[r2SCAN] aluminum antimonide AlSb (F-43m), cleavage along the (110) plane, both surfaces Al–Sb terminated, initial interplanar distance 2.18 Å at the cleavage plane: rigid separation energy (at a rigid opening of 1.05 Å) = 1.085 J/m², rigid separation energy (at a rigid opening of 1.4 Å) = 1.449 J/m², rigid separation energy (at a rigid opening of 1.9 Å) = 1.799 J/m², rigid separation energy (at a rigid opening of 2.6 Å) = 2.026 J/m², rigid separation energy (at a rigid opening of 3.6 Å) = 2.122 J/m², rigid separation energy (rigidly separated, far apart) = 2.152 J/m²
[HISS] monoclinic ZrO2 (P21/c), iridium substitutional on zirconium, total magnetic moment 3 μB for q = +2 and 2 μB for q = +1 (remark: the spin is unsure; the host also self-traps holes; such values missed their lab check): vertical emission energy if radiative (hole capture at charge +1) = 0.44 eV, vertical photoionization energy (hole release from charge +2) = 2.29 eV
[HSE06] interstitial H near the pseudomorphic In0.5Ga0.5P/GaAs(001) interface, in the GaAs, 4.2 Å from interface 1, relaxed at charge +1 with bonds to 1 As + 1 Ga and at charge -1 with bonds to 1 Ga (remark: one site in one model; a metastable level; this method missed its lab check): vertical level above valence band of GaAs (charge +1 to 0) = 1.46 eV, relaxation energy after the vertical transition (charge +1 to 0) = 0.24 eV, vertical level above valence band of GaAs (charge 0 to +1) = 0.86 eV, relaxation energy after the vertical transition (charge 0 to +1) = 0.36 eV, mass-weighted displacement ΔQ between the charge states (+1/0) = 2.8 amu^½ Å
[r2SCAN] rhombohedral perovskite LaAlO3, nitrogen substitutional on oxygen neighboring a lanthanum vacancy, charge +2, atom: N with 2 O at 1.29 to 1.30 Å and 1 La at 2.93 Å, part of the defect: Bader charge of N (ground state) = 0.64 e
[RPBE//r²SCAN+rVV10] bare (111) facet of bixbyite-structured Y2O3, reaction YCl3* + TMEDA(g) → YCl3(TMEDA)* (TMEDA = tetramethylethylenediamine) at a top Y atom (originally bonded to 5 O), 1.94 nm² supercell (remark: not checked against measurements; a state may be metastable): reaction energy of the ligand's uptake = 0.46 eV
[optB88-vdW//rev-vdW-DF2] decomposition of chemisorbed or physisorbed SiClI to surface-bound SiCl and I on Co/Si-terminated CoSi2(110) (remark: not checked against measurements): reaction energy (each species adsorbed separately) = -0.48 eV
[r2SCAN] amorphous indium-gallium oxide (1:1 In:Ga), In atom (bonded to 5 O; to 6 O without the defect; 4.00 Å from the defect) at an O vacancy (charge +2; the missing O was bonded to 2 In and 2 Ga; nearest metals Ga at 2.0 Å, Ga at 2.1 Å, In at 2.4 Å, In at 2.5 Å and Ga at 3.2 Å) (remark: not checked against measurements; a learned potential made the glass; without the cell's charged background, about 0.2 eV higher per unit of positive charge; with the core hole its sign may differ): initial-state In 1s binding-energy shift (relative to its element's mean in the defect-free film) = 0.42 eV, initial-state In 1s binding-energy shift (relative to the same atom without the defect) = 0.21 eV
[r²SCAN+rVV10] GeSe in the amorphous state, one He atom (remark: not checked against measurements; a learned potential made the glass): barrier to permeation (highest point of the easiest path through the glass, relative to the free gas, median over 5 cells) = 0.64 eV, barrier to permeation with zero-point energy (highest point of the easiest path through the glass, relative to the free gas, median over 5 cells) = 0.70 eV, barrier to diffusion (highest point of the easiest path through the glass, relative to the lowest site, median over 5 cells) = 0.58 eV, barrier to diffusion with zero-point energy (highest point of the easiest path through the glass, relative to the lowest site, median over 5 cells) = 0.60 eV
[HSE06] HfZrO4 (Pc), La on Hf's site next to W on Hf's site, polar orthorhombic phase, Hf and Zr in alternate (001) planes, charge -2, spin 3/2, about C1 symmetry, nucleus: Hf with 7 O at 2.03 to 2.28 Å, 3.78 Å from the atom with the most spin (remark: hardly checked against measurements for such a metal; the isotropic part lacks core polarization): isotropic ¹⁷⁷Hf hyperfine coupling a = 1.74 MHz, axial ¹⁷⁷Hf hyperfine coupling b (A∥ = a + 2b) = -0.12 MHz
[r²SCAN+rVV10] shorted capacitor of wurtzite AlN (0001) on Pt(111) and under Ti-ended TiN(111), 8 cation planes thick, fcc Pt and rock-salt TiN strained to fit the film, abrupt single-domain model, polarized away from the top interface (remark: not checked against measurements): out-of-plane electric field in the film (negative if it opposes the polarization) = 7.8 MV/cm
[RPBE-D3//r²SCAN+rVV10] octafluorocyclobutane adsorbed on bare β-Si3N4(0001), coverage 0.67 per nm², reacted: split into C4F5 (on N and Si) and 3 × F (on Si), 3 C-F bonds opened (remark: not checked against measurements; the surface is metastable, as it has a lower form; other products may be lower): reactive adsorption energy from the gas (negative if exothermic) = -6.39 eV
[r²SCAN+rVV10] ZnEt2 adsorbed on GaAs(100)-(2×2), ending in As-S pairs, adsorbed as the whole molecule, 0.78 per square nanometre (remark: at best metastable, as a reacted form is lower in r2SCAN+rVV10): net Bader charge on the adsorbate = -0.01 e, vacuum level shift on adsorption = -0.19 eV
[ωB97M-V/C-PCM//B3LYP-D4] OH⁻-induced splitting of Si(OH)F2-OSiH3 (SiO2 model cluster) at its Si–O bond under aqueous conditions, 6 additional explicit water molecules, 1 M etchant, associative mechanism (remark: this method missed its lab check): Gibbs energy of the product complex relative to the separated reactants (25 °C) = -32.8 kJ/mol
[r2SCAN] amorphous gallium-zinc oxide (1:1 Ga:Zn), O atom (bonded to 1 Ga and 2 Zn; to 1 Ga and 3 Zn without the defect; 2.85 Å from the defect) at interstitial H (charge -1; as H on metal; nearest metals Zn at 1.7 Å, Zn at 1.8 Å, Zn at 2.3 Å, Zn at 2.4 Å and Zn at 2.7 Å) (remark: such values missed their lab check; a learned potential made the glass; usually not the lowest form at this charge; includes a lasting rearrangement of the glass): quadrupole coupling C_Q of ¹⁷O = -3.58 MHz, field-gradient asymmetry η = 0.77
[r2SCAN] amorphous indium-gallium oxide (3:1 In:Ga), In atom (bonded to 5 O; 3.73 Å from the defect) at interstitial H (charge -1; as a hydroxyl; nearest metals In at 2.3 Å, In at 2.4 Å, In at 2.7 Å, In at 2.9 Å and In at 2.9 Å) (remark: such values missed their lab check, which had only other elements; a learned potential made the glass; metals trap two of the electrons, and in HSE06 such forms are almost never as stable as charge +1): quadrupole coupling C_Q of ¹¹⁵In = 285 MHz, field-gradient asymmetry η = 0.58
[r²SCAN on HSE06 geometries] anatase (TiO2), nitrogen substitutional on oxygen neighboring an yttrium substitutional on titanium, charge +1, spin 1/2, about Cs symmetry, nucleus: O with 1 N at 1.34 Å and 3 Ti at 2.03 to 2.66 Å, 1.34 Å from the atom with the most spin: quadrupole coupling eQVzz/h of ¹⁷O = -10.4 MHz, net spin on the atom (in its Voronoi cell) = 0.286 electrons
[HSE06 on r²SCAN+rVV10 geometries] non-polar orthorhombic (Pbcn) HfO2 with Al on 6.25% of the cation sites and W on 3.12% of the cation sites, stress-free, one quasi-random Hf29Al2WO64 cell (remark: not checked against measurements): calculated band gap (counting any defect levels) = 4.33 eV
[RPBE] supported Pd_5 cluster on bare RuO2(110), most stable structure located, not reacted with the substrate (remark: the same calculation in r2SCAN+rVV10 missed its lab check; the slab's magnetism may be an artefact): binding energy per atom against isolated adatoms (positive if bound) = 0.67 eV, energy to detach one atom as an isolated adatom = 1.29 eV, binding energy per atom against free atoms (positive if bound) = 2.29 eV, energy to split into adsorbed clusters of 3 and 2 atoms = 1.87 eV
[r2SCAN] amorphous Ga-Zn oxide (Ga:Zn = 2:1), O atom (bonded to 3 Ga; 2.97 Å from the defect) at an O vacancy (charge +2; the missing O was bonded to 2 Ga and 1 Zn; nearest metals Ga at 2.0 Å, Ga at 2.3 Å, Zn at 2.5 Å, Ga at 3.1 Å and Ga at 3.4 Å) (remark: such values missed their lab check; a learned potential made the glass; includes a lasting rearrangement of the glass): quadrupole coupling C_Q of ¹⁷O = 5.96 MHz, field-gradient asymmetry η = 0.30
[harmonic transition-state theory on RPBE//rev-vdW-DF2] reaction Al(N(CH3)2)3* → Al(N(CH3)2)2* + N(CH3)2* on Al/Ni-terminated NiAl(110) precovered with 3.0 (Cp) per nm², supercell area of 1.64 nm² (remark: the layer rearranges into a higher form than its reference, and a lower one may exist; may be too fast, as any rise to the separated fragments isn't counted): log10 of the reaction probability per collision from the gas (300 °C, if the layer doesn't block it) = -29.1
[HSE06 on r²SCAN+rVV10 geometries] wurtzite ZnS doped with 4.17% Mg on the cation sites, zero stress, one Zn46Mg2S48 special quasirandom structure (SQS) (remark: this method missed its lab check): calculated band gap (counting any defect levels) = 3.53 eV
[rev-vdW-DF2] clean W(110), band of the antisymmetric W-O stretch of O bonded to three W (2 modes per cell) at the reacting site after the step MoO2Cl2 → MoOCl2* + O*, 1.1 nm² surface cell (remark: the product may have lower forms): mean length of the stretching bonds = 2.081 Å
[r²SCAN-D4//ωB97X-D3(BJ)] intermediate of the gas-phase ligand exchange TaCp(CO)4 + AlCl3 → TaCl(CO)4 + AlCpCl2, singlet state, after bond formation but before bond cleavage (remark: not checked against measurements): enthalpy at 298 K relative to the separated reactants = 6.1 kJ/mol
[r2SCAN] amorphous oxide with a metal composition of In:Ga:Zn = 1:4:1, Ga atom (with a share of the trapped electrons; neighbours O at 1.86, 1.91 and 2.05 Å; nearest metal Zn at 2.39 Å; 3.89 Å from the defect) at an O vacancy holding one H (charge -1; as H on metal; the missing O was bonded to 1 In, 1 Ga and 2 Zn; nearest metals Zn at 1.9 Å, Zn at 2.0 Å, Ga at 2.2 Å, In at 2.2 Å and Ga at 3.4 Å) (remark: such values missed their lab check; a learned potential made the glass; metals trap two of the electrons, and in HSE06 such forms are almost never as stable as charge +1; includes a lasting rearrangement of the glass): quadrupole coupling C_Q of ⁷¹Ga = 24.7 MHz, field-gradient asymmetry η = 0.77